Compound & Symmetry & Method & V/N [Å3/atom] \\
\hline
D019 yttrium trialuminide & P6$_{3}$/mmc, No. 194 & r²SCAN & 20 \\